compound  symmetry  theory  result
F8Li2SrY  I-4  DFT-r2SCAN  calculated whole band gap of the insulating spin 9.00 eV
Ni2SbSe2  P6_3/mmc  r2SCAN+rVV10  elastic constant (C11) 149 GPa; elastic constant (C12) 87.3 GPa; elastic constant (C13) 33.2 GPa; elastic constant (C33) 61.1 GPa; elastic constant (C44) 20.6 GPa